| Formula | Symmetry | System | Theory | Result | experiment |
|---|---|---|---|---|---|
| LiTlBaMgCrO4(AsO4)(PO4) | P-3 | - | r2SCAN | density 4.84 g/cm³; energy above competing phases 73 meV/atom; cohesive energy 4.82 eV/atom | - |
| tetragonal BiOBr | P4/nmm | - | r²SCAN+D4 | density 7.97 g/cm³; energy above competing phases -79 meV/atom | density = 8.08 g/cm³ (288 K) |
| Ti3BO | Pmn21 | - | PBEsol | density 4.97 g/cm³; energy above competing phases 34 meV/atom; states at Fermi level 0.36 per eV per atom | - |
| Na3Al(HPO4)(PO4)(OH) | C2/m | - | r2SCAN | density 2.70 g/cm³; energy above competing phases -13 meV/atom; cohesive energy 4.94 eV/atom | - |
| TiCoAs | Pnma | - | r2SCAN | density 7.57 g/cm³; energy above competing phases 95 meV/atom; cohesive energy 4.86 eV/atom; states at Fermi level 0.19 per eV per atom | - |
| Sc2MgZrAs4 | I4/mmm | - | r2SCAN | density 5.07 g/cm³; energy above competing phases 33 meV/atom; cohesive energy 4.64 eV/atom; states at Fermi level 0.12 per eV per atom | - |
| rock-salt magnesium selenide | Fm-3m | - | r²SCAN+rVV10 | density 4.23 g/cm³; energy above competing phases -720 meV/atom; cohesive energy 3.73 eV/atom | density = 4.2 g/cm³ (rock salt); MgSe (phase not stated): cohesive energy = 662 kJ/mol (heats of formation) |
| OsAsP | P21/c | - | r2SCAN | density 10.31 g/cm³; cohesive energy 5.20 eV/atom | - |
| Ga3Al2O6(AsO4) | Pmn21 | - | r²SCAN+rVV10 | density 4.24 g/cm³; energy above competing phases 58 meV/atom; cohesive energy 5.32 eV/atom | - |
| TaNi4RhTe2 | I4/mmm | - | r2SCAN | density 9.15 g/cm³; cohesive energy 4.94 eV/atom; states at Fermi level 0.402 per eV per atom | - |
| AgMgBeAlTe4 | Pc | - | r²SCAN+rVV10 | density 4.89 g/cm³; energy above competing phases 19 meV/atom; cohesive energy 3.38 eV/atom | - |
| Ti2Mo2Mn | R-3m | - | r2SCAN | density 7.52 g/cm³; energy above competing phases 45 meV/atom; cohesive energy 4.85 eV/atom; states at Fermi level 0.85 per eV per atom | - |
| MoO3 | P212121 | - | r2SCAN | density 4.22 g/cm³; energy above competing phases 13 meV/atom; cohesive energy 5.59 eV/atom | MoO3 (orthorhombic, Pnma): density = 4.69 g/cm³, cohesive energy = 2136 kJ/mol (atomization energy at 0 K) |
| In4SbTe3 | I4/mmm | - | r²SCAN+rVV10 | density 6.89 g/cm³; energy above competing phases 42 meV/atom; cohesive energy 2.95 eV/atom; states at Fermi level 0.33 per eV per atom | - |
| Na3SeS2 | P-62m | - | r²SCAN+rVV10 | density 2.55 g/cm³; energy above competing phases 19 meV/atom; cohesive energy 3.03 eV/atom | - |
| GdHf3Ti8O23Cl | P1 | - | r2SCAN | density 5.73 g/cm³; energy above competing phases 67 meV/atom; cohesive energy 6.92 eV/atom | - |
| BeNiAl4O8 | Cmc21 | - | r²SCAN+U | density 4.13 g/cm³; energy above competing phases 28 meV/atom | - |
| AgAl4O7 | C2/m | - | PBEsol | density 4.35 g/cm³; energy above competing phases 83 meV/atom | - |
| LiMnSc3HfTe8 | R3m | - | r2SCAN | density 5.37 g/cm³; energy above competing phases 21 meV/atom; cohesive energy 4.15 eV/atom | - |
| SrNi | P63/mmc | no spin | r²SCAN+rVV10 | density 4.34 g/cm³; cohesive energy 3.44 eV/atom; states at Fermi level 0.95 per eV per atom | - |
| InAlTe2 | C2/c | - | r²SCAN+rVV10 | density 4.98 g/cm³; energy above competing phases 50 meV/atom; cohesive energy 3.25 eV/atom | - |
| RbNa2TaP8 | P4/nnc | - | r²SCAN+rVV10 | density 2.97 g/cm³; cohesive energy 3.70 eV/atom | - |
| KCuZrTeSe2 | Cmcm | - | r2SCAN | density 4.90 g/cm³; energy above competing phases 13 meV/atom; cohesive energy 4.15 eV/atom | - |
| disilicon carbide | P42/ncm | - | r2SCAN | density 2.70 g/cm³; energy above competing phases 231 meV/atom; cohesive energy 5.62 eV/atom | - |